DFT results

- Al2PBi (I-42d): WC volume per atom 25.8 Å^3/atom
- 8H-SiC (P6_3mc): GGA-PBEsol calculated largest energy gap near the Fermi level 1.652 eV, calculated energy of the lowest unoccupied state relative to the highest occupied state 1.652 eV; vs experiment: band gap 2.86 eV (8H, indirect, exciton gap)
- Ga6Se5S, neutral selenium vacancy (site 4 of 5) in a sheet, 36-atom cell, from the pure elements: LDA (remark: doubtful: it includes the strain energy of another functional's geometry) formation energy E_f 2.88 eV
- LaAu2AgAl2 (P-3m1): PET-OMAD-S (machine-learned potential) (remark: without LO-TO splitting) ω_max(Γ) 272 cm⁻¹